Simulation summary

* In4AlP3SbAs [#6]: PBE+D3 (remark: doubtful: it includes the strain energy of another functional's geometry) energy of mixing from In4AlP3As2 and In4AlP3Sb2 in the R3m structure 3.347 meV/atom